{"compound": "RhLiCs₂Cl₆", "space_group": "No. 164", "system": "S dopant on a Cl site, sublattice concentration 1/18", "method": "MACE-MPA-0+D3(BJ) (machine-learned potential)", "energy of substitution [eV]": 1.99}
{"compound": "Al₃Pd₂Sc₃Si", "space_group": "No. 157", "system": "Ag dopant on a Pd site, sublattice concentration 1/12", "method": "OFR2", "remark": "doubtful: it includes the strain energy of another functional's geometry", "energy of substitution [eV]": 1.48}
{"compound": "Rh2NiInC", "space_group": "P4/mmm", "method": "HSE03", "theoretical E_gap [eV]": 0.00}
{"compound": "Sc₂SbBi (1 0 0) surface", "space_group": "No. 57", "system": "slab thickness = 8.3 Å", "method": "rev-vdW-DF2", "remark": "doubtful", "workfunction [eV]": 4.53}
{"compound": "monoclinic lanthanum tantalate", "system": "Hf dopant on a La site, sublattice concentration 1/4", "method": "r2SCAN+rVV10", "theoretical largest gap near EF [eV]": 4.010, "theoretical HOMO-LUMO energy gap ΔEHL [eV]": 0.000}
{"compound": "Ag2HPS4", "space_group": "P1", "system": "Si substituting for P, 1 in 4", "method": "r2SCAN+D3(BJ)-ATM", "energy of substitution [eV]": -0.49}
{"compound": "AuCuLaGe₂", "space_group": "No. 119", "system": "neutral Cu vacancy, 25-atom supercell", "method": "DFT (r2SCAN)", "density of states within about 0.4 eV of the Fermi energy [states/eV per atom]": 0.311}
{"compound": "WTaCN", "space_group": "No. 187", "method": "hybrid DFT (HSE06)", "remark": "doubtful: it includes the strain energy of another functional's geometry", "formation energy per atom [eV/atom]": -0.58}
{"compound": "barium tungstate (BaWO₄)", "space_group": "No. 15", "system": "Ir dopant on a W site, sublattice concentration 1/4", "method": "hybrid DFT (HSE06)", "cell parameter a [Å]": 5.656, "c [Å]": 12.77, "average bond length at the dopant site (4 nearest neighbors) [Å]": 1.791, "per-atom volume change ΔV/V0 [%]": 0.343}
{"compound": "Au5Sn", "space_group": "R32", "system": "Re substituting for Sn, 1 in 4", "method": "TM", "remark": "doubtful", "energy of substitution [eV]": 3.18}
{"compound": "Hf2Zr3N4", "space_group": "P-3m1", "system": "(10-11) surface, 8.2 Å film", "method": "r2SCAN+SOC", "remark": "doubtful: it includes the strain energy of another functional's geometry", "surface energy γ [J/m²]": 2.20}
{"compound": "Pd₃ZrGe₂", "space_group": "No. 26", "system": "Al dopant on a Ge site (next to 8 Pd and 1 Zr), sublattice concentration 1/8", "method": "DFT (r2SCAN)", "energy of substitution [eV]": -0.62}
{"compound": "NiPd₂Co₂Fe₅", "space_group": "No. 123", "method": "HISS", "remark": "doubtful: the cell isn't fully relaxed", "density of states within about 0.4 eV of the Fermi energy [states/eV per atom]": 0.380, "degree of spin polarisation around EF [%]": -40.27, "maximum spin magnetic moment on a single atom [μ_B]": 3.656}
{"compound": "Fe₄TaSc", "space_group": "No. 216", "system": "neutral Fe-on-Sc antisite defect, 24-atom simulation cell, with respect to the elemental phases", "method": "DFT-PBEsol", "formation energy [eV]": 0.94}
{"compound": "Ni₆V₇", "space_group": "No. 166", "system": "Fe dopant on a vanadium site (6-fold site), sublattice concentration 1/28", "method": "DFT (r2SCAN)", "cell parameter a [Å]": 4.634, "c [Å]": 24.83, "average bond length at the dopant site (6 nearest neighbors) [Å]": 2.366, "per-atom volume change ΔV/V0 [%]": -0.544}
{"compound": "WCrCN", "space_group": "No. 156", "method": "hybrid DFT (HSE06)", "density of states within about 0.4 eV of the Fermi energy [states/eV per atom]": 0.401}